According to AM05, ordered Cd₀.₅Zn₀.₅S (#156) has a calculated Eg^dir of 1.347 eV.